When RuCl₂(CO)₃(ads) → RuCl(CO)₃(ads) + Cl(ads) on Ru(0001) at a Zn precoverage of 15.7 nm⁻² (1.02 nm² cell) is calculated with RPBE//rev-vdW-DF2, the transition-state energy referenced to the vapor-phase reactant is -0.44 eV and the change in transition-state energy from the clean surface, with both energies relative to the gas is 2.25 eV.